First-principles data

At the r²SCAN level, Sc3IrO (space group R-3c) shows a lightness (L*) of 67, a CIE 1976 a* coordinate of -1, a CIE b* of -5 and a metric chroma C*ab of 5.
According to r²SCAN, SrCuAu11 (space group C2/m) has a lightness (L*) of 82, a CIE 1976 a* coordinate of 3, a CIE b* of 13 and a metric chroma C*ab of 13.
At the r²SCAN level, ZnAl (space group R-3m) shows a lightness (L*) of 94, a CIE 1976 a* coordinate of 0.00, a CIE b* of -1 and a metric chroma C*ab of 1.
According to r²SCAN, ScZrRuCu (space group F-43m) has a lightness (L*) of 75, a CIE 1976 a* coordinate of 3, a CIE b* of 4 and a metric chroma C*ab of 5.
At the r²SCAN+rVV10 level, PrPdSb2 (space group P4/nmm) shows a lightness (L*) of 72, a CIE 1976 a* coordinate of 8, a CIE b* of -1 and a metric chroma C*ab of 8.
At the r²SCAN level, Fr3ZnF6 (space group Fm-3m) shows a lightness (L*) of 25, a CIE 1976 a* coordinate of -13, a CIE b* of 0.00 and a metric chroma C*ab of 13.
At the r²SCAN level, CeCu2Ge2 (space group I4/mmm) shows a lightness (L*) of 76, a CIE 1976 a* coordinate of 1, a CIE b* of 2 and a metric chroma C*ab of 2.
According to r²SCAN, FeCu3 (space group P4/mmm) has a lightness (L*) of 85, a CIE 1976 a* coordinate of -4, a CIE b* of 7 and a metric chroma C*ab of 8.